Simulation summary

RbAgH2Br4 (I222), (010) surface, 4.0 Å film
functional: r2SCAN+D3(BJ)-ATM
γ_surf: 0.15 J/m2

bcc Fe (Im3̄m, #229), (110) face, 7.9 Å film
functional: MEAM (force field)
γ_surf: 2.35 J/m2
experiment: Fe (δ, Im-3m): mean surface energy 2.08 J/m² (polycrystal)

ordered InP₀.₈As₀.₂ (I4̄, #82), (100) face, 9.3 Å film
functional: r2SCAN
γ_surf: 0.92 J/m2

lanthanum rhodium germanide LaRhGe (I4₁md, #109), (110) face, 12.2 Å film
functional: PBEsol
γ_surf: 1.10 J/m2